Compound	Space group	System	Theory	Computed band gap [eV]
Na3LiCl2I2	C2	-	r2SCAN meta-GGA	4.37
Cs3Ag2Cl2Br3	I4/mmm	-	LDA (VWN)	1.85
BaHBrCl	Pm	at 2 GPa	r2SCAN meta-GGA	5.68
lanthanum yttrium oxide	R-3, #148	-	DD-RSH-CAM	6.71
CaCu2Se2	P-3m1	-	GW (G0W0@HSE06)	1.76
RhTi2C	P6_3/mmc, #194	-	HSEsol+SOC	0.00
GaHBr	C2/m, #12	-	WC	2.16
RuSn4P4	P1, #1	-	DFT-LDA	0.47